Calculated properties

rev-vdW-DF2+SOC predicts that UNI in P4/nmm, tetragonal has a maximum local spin moment of 1.580 Bohr magnetons and a maximum absolute site-resolved orbital moment m_orb of 1.696 Bohr magnetons.